DFT results

crystal; symmetry; system; method; remark; result
Mn2CrGeS6; R3; -; PBEsol+DMFT; -; "largest persistent d-electron local moment in the paramagnet 2.911 μ_B; largest unscreened (instantaneous) d-shell local moment 3.193 μ_B"
Pd4AgAu2; C2; Imm2 order; PET-OMat-S (machine-learned potential); -; ΔE relative to the C2/c configuration 4.402 meV/atom
CoPt7; Fm-3m; +1% biaxial strain in the (001) plane; DFT (r2SCAN); doubtful; magnetization M 0.6 Bohr magnetons per atom
Ni3Fe; I4/mmm; on the lattice of Ni3Sn; rVV10; -; calculated Eg 0.0 eV
Mg6S4SeTe; Cm; -; PET-OMat-S (machine-learned potential); -; "polycrystalline shear modulus in the Voigt-Reuss-Hill approximation 16.94 GPa; aggregate Young's modulus Y (VRH) 45.48 GPa; Poisson's ratio from the Hill-averaged bulk and shear moduli 0.343; longitudinal wave velocity of the polycrystalline aggregate 5.196 km/s; transverse sound velocity vt of the polycrystalline aggregate 2.542 km/s; θD^el 289.3 K"
TiMoGe; Pnma; at 7.5 GPa; DFT (LDA); -; density of states within about 0.4 eV of the Fermi energy 0.546 states/eV per atom
Ti2Pt6B; Fm-3m; on the lattice of Ti2Co6B; WC; -; density of states within about 0.2 eV of the Fermi energy 1.029 states/eV per atom
Bi2FeAlO6; P4/mmm; -; MS0; doubtful; V/N 11 Å³ per atom
PtZn7; Fm-3m; -; WC; -; calculated Eg 0.0 eV
V2PdNi3; P4/mmm; -; PET-OMat-S (machine-learned potential); without LO-TO splitting; maximum zone-center phonon frequency (no LO-TO splitting) 280 1/cm
RbKSrCr2O8; R3m; -; DD-PBE0; -; calculated Eg^dir 6.286 eV
Pb2ErNbO6; Fm-3m; -; DFT (PBEsol); -; magnetization M 0.3 Bohr magnetons per atom
L12 TiCo3; -; +1.5% uniaxial strain along [111], other dimensions held; PET-OMat-S (machine-learned potential); -; "strain energy per atom 2.698 meV/atom; uniaxial stress σ (positive in tension) 5.003 GPa"
Nb3VC3; R3m; -; MS2; -; density of states within about 0.2 eV of the Fermi energy 0.467 states/eV per atom
Pb2ZrO4; I4/mmm; -; DSH; -; calculated Eg^dir 3.145 eV
Eu2O2Te; P-3m1; -; DFT (PBEsol); -; "density of states within about 0.2 eV of the Fermi energy 2.320 states/eV per atom; spin polarisation of the electronic states near the Fermi level 92.15 %; largest local magnetic moment (spin contribution) 6.216 μ_B"
Zr4Si2CN; P-3m1; -; DFT (PBEsol); -; "density of states within about 0.2 eV of the Fermi energy 0.360 states/eV per atom; polycrystalline shear modulus in the Voigt-Reuss-Hill approximation 101.8 GPa; aggregate Young's modulus Y (VRH) 254.6 GPa; C11 273.4 GPa; C12 98.90 GPa; C13 122.7 GPa"
Au3Cu4Si; P4/mmm; at 9 GPa; DFT (r2SCAN); -; "D_calc 13.58 g/cm^3; average nearest-neighbor distance 2.576 Å; ΔV/V0 -5.171 %"
Pb3GeTeSSe2; C2/m; -; DFT (r2SCAN); -; V/N 28 Å³ per atom
Pd4CuAg; C2/m; on the lattice of Pd4CuIn; DFT (r2SCAN); -; calculated Eg 0.0 eV
TiV3In2B2; P3m1; -; SevenNet-0 (machine-learned potential); -; enthalpy of formation -0.3 eV atom⁻¹
MoSnSe4; Imm2; -; rev-vdW-DF2; -; magnetization M 0.2 Bohr magnetons per atom
GaBN2; P3m1; -; DFT (PBEsol); -; "frequency of the lowest Γ-point optical mode (negative values denote imaginary frequencies) 260.8 1/cm; average high-frequency dielectric constant 5.460; n∞ (orientational average) 2.337; ne − no 0.085"
SnSeO; P31; +1% biaxial strain in the (0001) plane, other dimensions held; DFT (r2SCAN); -; electron effective mass 0.29 m0
Y8C2BiP3; Amm2; -; DFT (PBEsol); -; frequency of the lowest Γ-point optical mode (negative values denote imaginary frequencies) -88.73 1/cm
Ag6Pd2Sn3Sb; Pmm2; -; DFT (r2SCAN); doubtful: it includes the strain energy of another functional's geometry; enthalpy of formation 0.2 eV atom⁻¹
TaCoNiPt; F-43m; -; PET-OMat-S (machine-learned potential); -; enthalpy of formation -0.3 eV atom⁻¹
BiAlF6; R-3; -; SevenNet-0 (machine-learned potential); -; V/N 16 Å³ per atom
Mo3Ru3Ga2; R3m; +2% biaxial strain in the (0001) plane; hybrid DFT (HSE06); -; V/N 15 Å³ per atom
ordered SnS0.4Se0.6; I4/mmm; -; DFT (PBEsol); -; enthalpy of formation -0.4 eV atom⁻¹
Ba4Ta2O9; P63/m; at 8 GPa; hybrid DFT (HSE06); -; calculated Eg 5.4 eV
Sn3SeTe2; P-3m1; -; DFT (r2SCAN); -; "D_calc 6.254 g/cm^3; average nearest-neighbor distance 3.105 Å; a-axis length 4.425 Å; c-axis lattice parameter 10.81 Å; mean distance between the tin site and the 6 closest atoms 3.127 Å"